Computed values

Q: What does r2SCAN+D3(BJ)-ATM give for Sr4RuGaO8 [Cmmm, #65] (remark: not the ground state)?
A: The highest spin magnetic moment among all atomic sites is 1.712 μB.

Q: What does r2SCAN+rVV10 give for NiAuSn6(10-10) [R-3, #148] (t_film = 9.2 Å)?
A: The surface formation energy is 0.64 J/m^2.

Task: estimate the DFT-PBEsol result for an Y dopant on a La site (Y_La) (next to 3 S and 3 Se) in La8AsSe4S3 [R-3m, #166] (1 out of 16).
Answer: D(E) averaged from about 0.4 eV below to about 0.4 eV above E_F 0.505 states/eV per atom

Task: estimate the DFT-PBEsol result for the (010) surface of Nb3WMo2 [Cm] (8.0 Å film).
Answer: work function 3.93 eV

Q: What does MACE-MPA-0 (machine-learned potential) give for the (101) surface of Zr2Nb2Pd [I4/mmm] (13.1 Å film)?
A: The surface formation energy is 2.00 J/m^2.

Task: estimate the optB88-vdW result for WMo3Se8 [P-6m2, #187].
Answer: calculated max. energy gap near E_F 0.844 eV and calculated energy gap between occupied and unoccupied states 0.844 eV

Q: What does DFT (LDA) give for Sc2SbBi [Pbcm, #57]?
A: The D(E) averaged from about 0.4 eV below to about 0.4 eV above E_F is 0.295 states/eV per atom.

Q: What does DFT-r2SCAN give for a Cd dopant on a Ti site (Cd_Ti) in ε-Ti2N (1 out of 16)?
A: The lattice constant a is 4.974 Å, the c-axis length is 3.042 Å, the average distance from the dopant site to its 3 nearest neighbors is 2.335 Å and the ΔV_atom/V_atom is 2.148 %.

Q: What does DFT-HSE06 give for a Cd dopant on an Ag site (Cd_Ag) (site 13 of 17) in Ag17Cu3 [P1, #1] (1 out of 34)?
A: The substitution energy is -0.23 eV.

Task: estimate the DFT (LDA) result for a neutral Al monovacancy (V_Al) (next to 4 As) in Ga3Al2PAs4 [P1, #1] (30-atom supercell, elemental reference states) (remark: doubtful: it includes the strain energy of another functional's geometry).
Answer: E_form 4.05 eV

Q: What does optB88-vdW give for a Ge dopant on a Sb site (Ge_Sb) in Hf2CSb [R-3m, #166] (1 out of 7)?
A: The D(E) averaged from about 0.4 eV below to about 0.4 eV above E_F is 0.525 states/eV per atom.

Task: estimate the DFT-PBEsol result for B1 YS(001) (t_film = 13.6 Å).
Answer: D(E) averaged from about 0.2 eV below to about 0.2 eV above E_F 0.396 states/eV per atom

Q: What does HSE12 give for SrCo2Ga5(100) [Immm, #71] (t_film = 9.9 Å)?
A: The D(E) averaged from about 0.2 eV below to about 0.2 eV above E_F is 0.444 states/eV per atom.

Task: estimate the HISS result for the (001) surface of ZnWO4 [P21/c] (10.3 Å film).
Answer: EA 4.65 eV

Q: What does DFT-PBEsol give for BaPbRu2O6 [P3m1, #156]?
A: The heat of formation is -1.47 eV atom⁻¹.

Q: What does HSEsol give for AgCuIn2Se4(100) [I-42m, #121] (t_film = 11.8 Å)?
A: The ionisation energy is 6.23 eV.